Simulation summary

Crystal  Space group  Functional  Result
K5HCl4  R-3m, rhombohedral  r2SCAN+rVV10  electric field gradient Vzz at H -0.023 ×10²¹ V/m²; EFG asymmetry (H) 0.00; absolute value of eQV_zz/h at the hydrogen nucleus 0.0016 MHz; highest-frequency H NQR line 0.0012 MHz
LaCoN  P42/mmc  r2SCAN  electric field gradient Vzz at La -14.1 ×10²¹ V/m²; EFG asymmetry (La) 0.00; absolute value of eQV_zz/h at the lanthanum nucleus 70.1 MHz; highest-frequency La NQR line 15.0 MHz; electric field gradient Vzz at Co -8.02 ×10²¹ V/m²; EFG asymmetry (Co) 0.39